Relaxed structures from a DFT study of a Ga dangling bond (backed by three N) near the interface of SiO2 on the polar faces of Al0.25Ga0.75N

They can include metastable forms and reference structures, such as a clean host or a free molecule. Learned potentials proposed many of the starting structures, and made any amorphous part.

A reaction's end (Al20Ga59H8N76O73Si33, net moment 1 μB), relaxed in r2SCAN:
269
Lattice="11.4786 0 0 -0.4415 11.4701 0 0.8757 -0.6175 24.9292" pbc="T T T"
N 2.239 8.836 0.428
N 8.434 7.178 0.493
N 4.551 11.057 0.558
N 9.338 4.152 0.666
N 6.183 4.888 0.724
N 3.235 5.713 0.697
N 0.097 6.441 0.675
N 5.366 7.921 0.667
N 1.819 0.417 0.83
N 7.159 1.896 0.843
N 0.971 3.39 0.823
N 10.694 9.557 0.817
N 7.712 10.311 0.814
N 10.309 1.132 0.914
N 4.07 2.69 0.929
Ga 7.967 5.4 1.238
Ga 1.857 7.023 1.238
Ga 10.234 7.706 1.212
Ga 4.033 9.289 1.188
Ga 6.723 0.077 1.317
Ga 3.677 0.843 1.286
Ga 11.092 4.694 1.31
Ga 7.154 8.506 1.292
Al 0.99 10.066 1.251
Al 0.532 1.652 1.432
Ga 8.944 2.387 1.382
Ga 2.723 3.969 1.399
Al 4.958 6.164 1.355
Al 9.418 10.847 1.397
Ga 5.845 3.163 1.474
N 7.964 5.434 3.226
N 1.907 6.996 3.23
N 10.21 7.706 3.19
N 7.09 8.471 3.237
N 4.039 9.211 3.195
N 1.034 9.974 3.172
N 6.702 0.079 3.271
N 3.657 0.844 3.261
N 0.561 1.636 3.299
N 8.9 2.396 3.326
N 2.741 3.985 3.335
N 11.104 4.678 3.26
N 4.939 6.202 3.259
N 9.374 10.782 3.274
N 5.839 3.194 3.389
Ga 0.1 6.467 3.849
Al 5.354 7.971 3.841
Al 2.313 8.743 3.849
Ga 10.711 9.489 3.826
Ga 1.881 0.316 3.852
Ga 10.252 1.113 3.888
Ga 7.136 1.863 3.944
Ga 4.053 2.644 3.923
Ga 0.968 3.428 3.924
Ga 9.326 4.197 3.9
Al 6.249 4.959 3.906
Al 3.195 5.732 3.889
Ga 8.446 7.207 3.863
Ga 7.588 10.263 3.879
Ga 4.502 11.007 3.886
N 1.863 0.318 5.802
N 10.237 1.099 5.823
N 9.373 4.196 5.849
N 6.249 4.947 5.807
N 3.162 5.727 5.798
N 0.119 6.428 5.828
N 8.448 7.221 5.815
N 5.339 8 5.755
N 2.33 8.708 5.779
N 10.693 9.489 5.776
N 7.54 10.29 5.835
N 7.111 1.823 5.884
N 4.042 2.632 5.865
N 0.932 3.433 5.861
N 4.519 10.986 5.854
Al 6.684 0.067 6.45
Ga 0.532 1.61 6.423
Ga 8.903 2.382 6.427
Al 11.112 4.677 6.434
Al 1.86 6.952 6.404
Ga 10.228 7.712 6.415
Al 4.065 9.23 6.417
Ga 0.979 9.997 6.406
Ga 9.347 10.766 6.393
Ga 3.63 0.826 6.453
Ga 5.815 3.163 6.49
Ga 2.719 3.933 6.462
Ga 8.008 5.44 6.491
Ga 4.935 6.222 6.49
Ga 7.103 8.484 6.458
N 6.672 0.081 8.343
N 8.896 2.367 8.35
N 11.108 4.642 8.323
N 1.867 6.914 8.317
N 4.096 9.193 8.326
N 9.34 10.752 8.326
N 3.59 0.862 8.411
N 0.552 1.564 8.362
N 2.754 3.878 8.417
N 7.961 5.411 8.444
N 10.193 7.72 8.361
N 7.062 8.448 8.422
N 0.973 10.038 8.375
N 5.779 3.194 8.461
N 4.982 6.21 8.493
Al 1.853 0.337 8.935
Ga 10.22 1.077 8.932
Ga 11.528 6.437 8.926
Ga 2.311 8.717 8.886
Ga 7.136 1.869 8.998
Al 4.043 2.622 9.005
Ga 0.956 3.365 9.01
Ga 9.339 4.141 9.009
Ga 10.647 9.495 8.977
Ga 7.566 10.255 8.956
Ga 4.473 11.003 9.003
Al 6.257 4.928 9.123
Ga 3.207 5.647 9.06
Ga 8.434 7.202 9.077
Al 5.352 7.981 9.116
N 1.797 0.315 10.833
N 10.2 1.09 10.841
N 11.561 6.459 10.85
N 2.266 8.661 10.846
N 4.037 2.633 10.886
N 9.362 4.076 10.931
N 7.593 10.262 10.869
N 7.191 1.866 10.952
N 0.934 3.28 10.957
N 8.459 7.201 11.02
N 10.646 9.517 10.971
N 4.439 10.945 10.959
N 6.28 4.915 11.09
N 3.141 5.675 11.106
N 5.29 8.035 11.074
Al 1.797 6.921 11.234
Ga 0.969 9.992 11.26
Ga 6.679 0.057 11.478
Al 0.451 1.505 11.476
Al 8.948 2.336 11.55
Ga 5.812 3.08 11.516
Ga 11.128 4.645 11.496
Ga 9.316 10.812 11.504
Ga 3.555 0.801 11.56
Ga 7.145 8.509 11.64
Ga 2.699 3.821 11.68
Ga 8.125 5.391 11.708
Ga 10.232 7.704 11.715
Al 3.904 9.255 11.676
Ga 4.96 6.219 11.809
O 11.692 1.008 13.128
H 4.62 1.703 13.127
O 9.277 2.157 13.246
O 11.427 5.114 13.24
H 10.492 7.849 13.218
O 3.015 9.361 13.219
O 6.889 -0.094 13.255
O 5.416 2.281 13.299
O 8.775 5.324 13.406
O 7.543 8.914 13.383
H 2.039 2.537 13.61
N 2.309 3.522 13.559
H 1.402 4.007 13.588
O 5.207 6.289 13.613
O 9.068 11.063 13.66
Si 10.289 1.113 13.939
Si 7.492 10.4 13.982
Si 10.154 5.247 14.236
Si 3.24 9.332 14.839
Si 5.522 2.452 14.976
O 6.64 3.61 14.987
O 3.22 5.391 15.025
Si 4.461 6.435 15.049
O 4.294 10.531 15.066
O 10.268 6.556 15.228
O 3.86 7.918 15.219
O 10.281 4 15.257
O 4.018 2.744 15.383
O 10.677 1.464 15.467
Si 2.804 3.863 15.526
O 6.988 10.428 15.521
O 6.05 1.176 15.783
O 1.276 3.207 15.776
O 1.93 9.504 15.801
Si 11.196 2.928 16.043
Si 5.534 11.037 15.961
O 8.04 5.57 16.094
Si 7.408 4.088 16.325
O 5.43 6.337 16.369
Si 9.19 6.698 16.417
O 8.789 8.276 16.594
O 11.002 9.728 16.728
O 8.39 2.936 16.873
O 3.074 4.176 17.129
Si 1.063 9.4 17.177
Si 9.568 9.431 17.442
O 6.262 4.176 17.474
O 5.187 10.565 17.453
O 10.835 2.999 17.633
O 8.657 10.749 17.746
Si 5.825 5.701 17.82
O 9.723 6.258 17.884
O 1.125 7.949 17.95
Si 9.314 2.933 18.213
O 1.581 10.535 18.238
Si 3.247 4.695 18.601
O 7.137 6.287 18.631
O 4.54 5.689 18.78
O 9.975 8.919 18.93
Si 5.543 -0.449 19
O 1.957 5.582 19.013
Si 8.658 5.801 19.029
Si 8.603 0.055 19.113
O 4.581 0.852 19.106
O 9.111 1.581 19.055
O 8.857 4.188 19.148
Si 1.485 7.089 19.307
O 7.029 0.033 19.363
O 3.513 3.409 19.538
Si 1.807 -0.339 19.742
O 4.607 9.717 19.849
O 2.174 1.223 19.897
Si 3.666 1.881 19.98
O 2.693 7.884 20.023
O 11.318 10.887 20.183
Si 10.102 9.841 20.264
O 9.063 6.515 20.413
O 11.72 6.867 20.354
O 8.788 10.755 20.399
Si 3.373 9.154 20.743
O 2.293 10.357 20.816
Si 10.355 7.139 21.159
O 4.367 1.974 21.436
O 10.264 8.734 21.41
O 5.72 -0.239 22.07
O 3.664 8.694 22.284
Si 5.202 1.195 22.559
O 10.204 6.478 22.675
O 6.147 8.636 23.147
O 5.303 4.173 23.219
O 1.535 7.312 23.209
O 11.467 4.219 23.277
O 2.708 4.714 23.314
O 6.412 1.936 23.356
O 10.111 1.905 23.371
O 8.745 4.122 23.354
O 7.387 6.256 23.379
O 8.141 -0.563 23.546
O 1.477 0.884 23.468
O 4.66 6.6 23.513
O 8.717 8.327 23.518
Si 2.66 8.393 23.537
Ga 5.953 10.374 23.496
Ga 1.133 5.573 23.643
O 1.947 9.87 23.644
O 10.278 10.357 23.621
O 4.051 0.703 23.678
Ga 6.981 3.72 23.701
Si 8.945 6.745 23.678
Si 10.16 3.452 23.776
Si 4.159 5.075 23.82
Si 6.126 7.229 23.814
Ga 11.217 0.6 23.86
Si 2.659 -0.042 23.993
Si 8.802 9.852 23.971
H 7.996 1.254 24.746
H 1.873 2.762 24.726
H 11.515 9.027 24.724
H 5.037 2.115 24.845

A reaction's end (Al20Ga59H8N76O73Si33, net moment 1 μB), relaxed in r2SCAN:
269
Lattice="11.4786 0 0 -0.4415 11.4701 0 0.8757 -0.6175 24.9292" pbc="T T T"
N 2.258 8.822 0.417
N 8.453 7.166 0.479
N 9.356 4.141 0.646
N 5.385 7.907 0.648
N 4.584 11.031 0.556
N 6.201 4.876 0.714
N 3.255 5.7 0.679
N 0.115 6.43 0.66
N 1.821 0.389 0.847
N 7.176 1.883 0.834
N 0.987 3.377 0.813
N 10.707 9.54 0.812
N 7.738 10.299 0.805
N 10.328 1.121 0.9
N 4.082 2.683 0.929
Ga 7.986 5.389 1.226
Ga 1.876 7.01 1.226
Ga 10.248 7.692 1.204
Ga 4.052 9.271 1.184
Ga 6.749 0.064 1.315
Ga 3.696 0.827 1.261
Ga 11.107 4.682 1.298
Al 4.976 6.154 1.344
Ga 7.172 8.496 1.282
Al 1.001 10.042 1.252
Al 0.545 1.641 1.43
Ga 8.961 2.376 1.367
Ga 2.736 3.962 1.393
Al 9.438 10.837 1.394
Ga 5.863 3.15 1.467
N 3.671 0.835 3.241
N 11.111 4.674 3.244
N 7.976 5.431 3.209
N 4.951 6.199 3.245
N 1.918 6.991 3.216
N 10.217 7.7 3.178
N 7.1 8.466 3.225
N 4.051 9.203 3.182
N 1.043 9.96 3.166
N 6.717 0.071 3.263
N 0.57 1.631 3.291
N 8.911 2.391 3.308
N 2.751 3.982 3.325
N 9.384 10.777 3.267
N 5.852 3.189 3.377
Ga 1.894 0.309 3.831
Ga 0.108 6.464 3.833
Al 5.365 7.968 3.833
Al 2.326 8.738 3.841
Ga 10.719 9.483 3.82
Ga 10.259 1.109 3.878
Ga 7.148 1.856 3.933
Ga 4.064 2.635 3.905
Ga 0.975 3.425 3.909
Ga 9.332 4.192 3.885
Al 6.261 4.955 3.89
Al 3.206 5.729 3.876
Ga 8.454 7.202 3.855
Ga 7.599 10.257 3.877
Ga 4.515 11 3.874
N 5.346 8.005 5.744
N 1.868 0.317 5.776
N 10.236 1.097 5.808
N 4.049 2.63 5.844
N 0.931 3.435 5.841
N 9.37 4.198 5.831
N 6.256 4.951 5.786
N 3.168 5.734 5.783
N 0.12 6.434 5.807
N 8.448 7.222 5.807
N 2.339 8.714 5.766
N 10.694 9.491 5.766
N 7.543 10.29 5.831
N 4.529 10.983 5.836
N 7.117 1.82 5.868
Al 6.685 0.069 6.448
Ga 3.636 0.818 6.429
Ga 0.534 1.604 6.395
Ga 8.905 2.383 6.417
Ga 2.723 3.933 6.428
Al 11.108 4.683 6.406
Al 1.859 6.963 6.381
Ga 10.227 7.716 6.404
Al 4.074 9.236 6.415
Ga 0.982 10.002 6.391
Ga 9.347 10.768 6.389
Ga 5.826 3.167 6.468
Ga 8.008 5.442 6.485
Ga 4.948 6.227 6.47
Ga 7.106 8.487 6.46
N 6.664 0.091 8.34
N 0.546 1.563 8.327
N 8.894 2.374 8.336
N 11.092 4.659 8.29
N 1.854 6.941 8.288
N 10.184 7.731 8.348
N 4.104 9.206 8.329
N 9.332 10.759 8.321
N 3.591 0.856 8.371
N 5.787 3.206 8.426
N 2.749 3.886 8.381
N 7.954 5.42 8.441
N 7.057 8.458 8.426
N 0.967 10.052 8.354
N 4.993 6.224 8.468
Al 1.859 0.353 8.924
Ga 10.217 1.084 8.921
Al 4.056 2.612 8.942
Ga 0.93 3.367 8.933
Ga 11.518 6.448 8.898
Ga 2.311 8.744 8.866
Ga 7.13 1.882 9
Ga 9.33 4.147 8.992
Ga 3.208 5.679 8.978
Ga 10.645 9.506 8.964
Ga 7.556 10.27 8.96
Ga 4.465 11.023 9.031
Al 6.246 4.929 9.126
Ga 8.428 7.212 9.076
Al 5.35 7.986 9.124
N 1.796 0.343 10.805
N 10.193 1.104 10.832
N 4.038 2.625 10.792
N 11.553 6.474 10.825
N 2.262 8.699 10.825
N 7.186 1.889 10.94
N 0.894 3.29 10.878
N 9.355 4.088 10.915
N 7.58 10.279 10.875
N 3.133 5.72 10.99
N 8.451 7.214 11.022
N 10.643 9.528 10.958
N 4.431 10.975 10.993
N 6.258 4.928 11.103
N 5.282 8.031 11.112
Al 1.793 6.957 11.158
Ga 0.966 10.035 11.23
Ga 2.687 3.843 11.346
Al 0.458 1.512 11.444
Ga 6.666 0.097 11.497
Al 8.935 2.347 11.544
Ga 11.12 4.662 11.459
Ga 9.31 10.824 11.482
Ga 5.774 3.069 11.579
Ga 3.585 0.879 11.685
Ga 8.113 5.394 11.69
Ga 10.231 7.721 11.697
Ga 7.144 8.533 11.65
Al 3.892 9.277 11.687
Ga 4.92 6.207 11.813
O 11.709 1.067 13.111
O 9.28 2.175 13.245
O 5.287 2.321 13.186
O 11.452 5.093 13.218
H 10.498 7.838 13.201
O 3.011 9.272 13.235
O 6.923 -0.055 13.265
N 2.466 3.827 13.256
O 8.791 5.306 13.388
O 7.528 8.935 13.406
H 1.548 4.236 13.496
H 2.528 2.883 13.631
H 3.187 4.39 13.699
O 4.803 6.041 13.671
O 9.093 11.076 13.662
Si 10.305 1.131 13.916
Si 7.507 10.432 13.995
Si 10.173 5.241 14.208
Si 5.434 2.44 14.774
Si 3.208 9.261 14.853
O 6.551 3.61 14.984
O 4.379 10.333 15.066
O 10.345 4.008 15.243
Si 4.318 6.342 15.195
O 10.252 6.548 15.206
O 3.937 2.782 15.343
O 3.636 7.783 15.292
O 10.717 1.469 15.451
O 3.13 5.251 15.542
O 7.011 10.494 15.542
O 5.916 1.175 15.643
O 1.336 3.201 15.796
O 1.917 9.575 15.808
Si 5.521 11.062 15.93
Si 11.217 2.921 16.035
Si 2.855 3.732 16.07
O 8.013 5.548 16.08
Si 7.361 4.058 16.294
O 5.402 6.357 16.427
Si 9.169 6.677 16.392
O 8.779 8.258 16.588
O 10.98 9.746 16.728
O 8.385 2.935 16.838
Si 1.047 9.455 17.178
Si 9.547 9.421 17.436
O 6.251 4.165 17.483
O 5.133 10.732 17.454
O 10.847 3.006 17.616
O 3.123 3.705 17.63
O 8.623 10.729 17.747
Si 5.844 5.685 17.856
O 9.726 6.237 17.853
O 1.136 8.002 17.953
Si 9.313 2.927 18.179
O 1.55 10.6 18.241
O 7.154 6.281 18.645
O 4.578 5.643 18.849
Si 3.28 4.669 18.904
O 9.969 8.919 18.924
Si 5.511 -0.312 19.008
O 9.139 1.572 19.017
O 1.996 5.64 18.981
Si 8.682 5.788 19.017
Si 8.588 0.061 19.103
O 8.862 4.173 19.128
O 4.586 1.018 19.192
Si 1.508 7.148 19.303
O 7.017 0.109 19.365
Si 1.772 -0.291 19.752
O 4.561 9.84 19.832
O 2.15 1.274 19.926
O 3.47 3.546 20.034
O 2.728 7.93 20.011
Si 3.626 1.937 20.149
O 11.28 10.923 20.175
O 11.752 6.896 20.347
Si 10.083 9.85 20.255
O 9.105 6.5 20.393
O 8.757 10.747 20.389
Si 3.367 9.221 20.743
O 2.246 10.387 20.826
Si 10.378 7.147 21.151
O 10.268 8.742 21.396
O 4.291 1.881 21.609
O 5.786 -0.263 22.081
O 3.673 8.738 22.276
Si 5.237 1.126 22.638
O 10.226 6.48 22.661
O 6.173 8.605 23.109
O 5.337 4.17 23.196
O 1.581 7.281 23.175
O 10.157 1.89 23.346
O 8.763 4.09 23.328
O 11.482 4.216 23.253
O 2.732 4.685 23.302
O 6.427 1.914 23.409
O 7.415 6.24 23.366
O 8.174 -0.576 23.539
O 1.53 0.87 23.464
O 4.674 6.588 23.49
O 8.739 8.321 23.509
Si 2.679 8.379 23.529
Ga 5.995 10.329 23.508
Ga 1.161 5.552 23.635
O 10.313 10.347 23.608
Ga 7.004 3.709 23.703
Si 8.968 6.742 23.669
O 1.925 9.835 23.655
O 4.122 0.569 23.763
Si 10.182 3.437 23.757
Si 4.183 5.058 23.803
Si 6.146 7.207 23.796
Ga 11.259 0.589 23.85
Si 2.674 -0.088 24.017
Si 8.837 9.845 23.966
H 8.005 1.239 24.738
H 1.892 2.746 24.717
H 11.532 9.017 24.72
H 5.061 2.126 24.847

A reaction's end (Al20Ga59H8N76O73Si33, net moment 1 μB), relaxed in r2SCAN:
269
Lattice="11.4786 0 0 -0.4415 11.4701 0 0.8757 -0.6175 24.9292" pbc="T T T"
N 2.258 8.829 0.419
N 8.453 7.173 0.482
N 4.58 11.043 0.557
N 9.357 4.148 0.654
N 6.202 4.884 0.719
N 3.255 5.708 0.686
N 0.116 6.437 0.667
N 5.385 7.916 0.654
N 1.826 0.401 0.844
N 7.178 1.892 0.838
N 0.989 3.384 0.818
N 10.709 9.549 0.814
N 7.737 10.307 0.808
N 10.329 1.128 0.905
N 4.085 2.69 0.931
Ga 7.987 5.397 1.23
Ga 1.877 7.018 1.232
Ga 10.25 7.7 1.207
Ga 4.052 9.281 1.186
Ga 6.748 0.072 1.317
Ga 3.697 0.836 1.27
Ga 11.109 4.69 1.304
Al 4.977 6.161 1.349
Ga 7.173 8.503 1.286
Al 1.004 10.052 1.253
Al 0.547 1.648 1.433
Ga 8.963 2.383 1.374
Ga 2.739 3.969 1.397
Al 9.439 10.844 1.397
Ga 5.865 3.159 1.471
N 3.673 0.843 3.248
N 7.979 5.436 3.216
N 1.922 6.998 3.223
N 10.222 7.707 3.183
N 7.104 8.473 3.229
N 4.054 9.21 3.186
N 1.048 9.968 3.17
N 6.72 0.078 3.266
N 0.574 1.638 3.295
N 8.915 2.397 3.316
N 2.755 3.988 3.331
N 11.117 4.679 3.252
N 4.954 6.205 3.251
N 9.388 10.783 3.27
N 5.855 3.195 3.383
Ga 1.897 0.316 3.839
Ga 0.112 6.47 3.84
Al 5.369 7.974 3.838
Al 2.329 8.745 3.846
Ga 10.723 9.49 3.824
Ga 10.264 1.114 3.883
Ga 7.151 1.862 3.939
Ga 4.068 2.642 3.912
Ga 0.98 3.431 3.917
Ga 9.337 4.199 3.891
Al 6.264 4.962 3.897
Al 3.21 5.735 3.882
Ga 8.458 7.209 3.86
Ga 7.602 10.263 3.88
Ga 4.518 11.007 3.878
N 5.351 8.01 5.75
N 1.873 0.323 5.785
N 10.245 1.103 5.814
N 9.38 4.204 5.838
N 6.261 4.955 5.794
N 3.173 5.737 5.79
N 0.127 6.438 5.816
N 8.455 7.228 5.811
N 2.344 8.718 5.773
N 10.7 9.496 5.771
N 7.549 10.295 5.834
N 4.533 10.989 5.84
N 7.122 1.826 5.875
N 4.053 2.635 5.851
N 0.94 3.44 5.852
Ga 3.642 0.824 6.437
Ga 0.542 1.611 6.406
Ga 8.912 2.388 6.419
Ga 2.732 3.938 6.441
Al 11.117 4.688 6.417
Al 1.867 6.965 6.389
Ga 10.234 7.72 6.41
Al 4.08 9.242 6.421
Ga 0.988 10.006 6.397
Ga 9.353 10.773 6.392
Al 6.69 0.072 6.452
Ga 5.829 3.171 6.477
Ga 8.015 5.447 6.488
Ga 4.952 6.232 6.478
Ga 7.112 8.492 6.462
N 6.669 0.09 8.344
N 0.556 1.572 8.342
N 8.904 2.379 8.337
N 11.107 4.661 8.306
N 1.866 6.938 8.298
N 4.11 9.212 8.334
N 9.34 10.764 8.324
N 3.598 0.861 8.379
N 5.79 3.207 8.438
N 2.763 3.89 8.398
N 7.964 5.423 8.442
N 10.195 7.732 8.355
N 7.067 8.461 8.426
N 0.975 10.055 8.36
N 4.996 6.227 8.477
Al 1.868 0.354 8.932
Ga 10.223 1.088 8.925
Ga 11.531 6.453 8.912
Ga 2.318 8.743 8.873
Ga 7.141 1.882 8.997
Al 4.061 2.611 8.968
Ga 0.952 3.374 8.951
Ga 9.339 4.151 8.998
Ga 3.216 5.679 9.003
Ga 10.652 9.51 8.969
Ga 7.563 10.272 8.964
Ga 4.47 11.027 9.039
Al 6.256 4.934 9.125
Ga 8.436 7.215 9.079
Al 5.359 7.992 9.125
N 1.816 0.347 10.809
N 10.205 1.105 10.834
N 4.037 2.606 10.826
N 11.566 6.478 10.838
N 2.27 8.695 10.827
N 7.204 1.887 10.929
N 0.909 3.297 10.912
N 9.365 4.092 10.919
N 7.585 10.283 10.877
N 3.142 5.711 11.035
N 8.46 7.217 11.025
N 10.652 9.534 10.962
N 4.427 10.986 11.001
N 6.267 4.931 11.09
N 5.292 8.042 11.101
Al 1.802 6.957 11.196
Ga 0.977 10.037 11.233
Ga 2.729 3.848 11.422
Ga 6.67 0.105 11.502
Al 0.465 1.504 11.451
Al 8.945 2.349 11.543
Ga 11.123 4.671 11.477
Ga 9.314 10.826 11.488
Ga 5.799 3.075 11.572
Ga 3.59 0.865 11.679
Ga 8.115 5.397 11.691
Ga 10.238 7.727 11.705
Ga 7.152 8.536 11.655
Al 3.901 9.277 11.688
Ga 4.947 6.219 11.816
O 11.71 1.06 13.118
H 3.215 0.8 13.172
O 9.286 2.178 13.244
O 5.403 2.296 13.164
N 2.213 3.535 13.238
O 11.429 5.114 13.234
H 10.504 7.847 13.209
O 3.005 9.264 13.228
O 6.919 -0.077 13.265
O 8.766 5.296 13.394
O 7.552 8.93 13.408
H 2.221 2.591 13.624
H 1.441 4.11 13.61
O 4.948 6.158 13.655
O 9.095 11.079 13.662
Si 10.304 1.132 13.921
Si 7.513 10.425 13.998
Si 10.145 5.247 14.22
Si 5.419 2.429 14.749
Si 3.198 9.243 14.848
O 6.488 3.626 15.03
Si 4.31 6.331 15.13
O 4.392 10.291 15.061
O 3.881 2.738 15.232
O 10.215 6.557 15.209
O 10.326 4.015 15.254
O 3.097 5.225 15.3
O 3.591 7.755 15.281
O 10.71 1.475 15.456
O 7.016 10.502 15.543
O 5.878 1.165 15.639
O 1.314 3.212 15.813
O 1.908 9.578 15.8
Si 2.851 3.755 15.947
Si 5.515 11.051 15.921
Si 11.198 2.929 16.048
O 7.977 5.554 16.088
Si 7.325 4.065 16.321
O 5.323 6.299 16.427
Si 9.134 6.685 16.396
O 8.751 8.269 16.591
O 10.963 9.743 16.719
O 8.363 2.939 16.84
Si 1.032 9.452 17.166
Si 9.532 9.427 17.434
O 5.138 10.707 17.446
O 3.217 3.833 17.488
O 6.252 4.171 17.541
O 10.82 3.009 17.628
O 8.619 10.741 17.75
Si 5.814 5.693 17.87
O 9.7 6.246 17.853
O 1.116 7.998 17.939
Si 9.284 2.935 18.185
O 1.534 10.591 18.234
O 7.131 6.313 18.637
Si 3.277 4.686 18.843
O 1.973 5.63 18.939
O 4.569 5.67 18.892
O 9.954 8.92 18.921
Si 5.502 -0.338 18.997
O 9.107 1.582 19.028
Si 8.652 5.801 19.016
Si 8.573 0.064 19.108
O 8.832 4.186 19.128
O 4.565 0.985 19.163
Si 1.488 7.135 19.283
O 7.002 0.093 19.369
Si 1.761 -0.309 19.748
O 4.551 9.816 19.825
O 2.141 1.252 19.931
O 3.43 3.513 19.924
O 2.71 7.908 19.999
Si 3.619 1.92 20.114
O 11.269 10.918 20.174
O 11.735 6.882 20.333
Si 10.07 9.848 20.253
O 9.082 6.507 20.395
O 8.746 10.749 20.392
Si 3.354 9.197 20.731
O 2.233 10.361 20.817
Si 10.365 7.143 21.144
O 10.262 8.739 21.392
O 4.315 1.913 21.564
O 5.768 -0.254 22.08
O 3.666 8.72 22.264
Si 5.232 1.15 22.619
O 10.219 6.481 22.657
O 6.165 8.618 23.121
O 5.332 4.175 23.204
O 1.568 7.294 23.186
O 8.763 4.104 23.338
O 11.482 4.222 23.262
O 2.73 4.698 23.306
O 6.429 1.925 23.395
O 10.15 1.899 23.355
O 7.41 6.248 23.369
O 8.17 -0.569 23.542
O 1.521 0.877 23.467
O 4.673 6.596 23.498
O 8.736 8.327 23.512
Si 2.679 8.384 23.527
Ga 5.988 10.347 23.506
Ga 1.159 5.562 23.64
O 10.308 10.353 23.61
O 4.107 0.615 23.744
Ga 7.003 3.716 23.705
Si 8.966 6.746 23.669
O 1.942 9.85 23.651
Si 10.182 3.446 23.765
Si 4.181 5.067 23.81
Si 6.144 7.218 23.802
Ga 11.253 0.595 23.854
Si 2.675 -0.071 24.013
Si 8.833 9.851 23.968
H 8.009 1.249 24.742
H 1.893 2.755 24.721
H 11.533 9.024 24.722
H 5.06 2.128 24.849
